Formula, Case, Functional, Remark, Mean initial-state chemical shift in O 1s binding energy with respect to the same sites in the defect-free host [eV]
a-InGaZnO (In:Ga:Zn = 1:4:1), "12 non-hydroxyl O atoms (those within 4 Å of the defect) at interstitial H (charge -1; as a hydroxyl; nearest metals Zn at 2.3 Å, Ga at 2.3 Å, In at 2.5 Å, Ga at 2.8 Å and Ga at 3.0 Å)", r2SCAN, "not checked against measurements; a learned potential made the glass; metals trap two of the electrons, and in HSE06 such forms are almost never as stable as charge +1; without the cell's charged background, about 0.2 eV higher per unit of positive charge", -0.11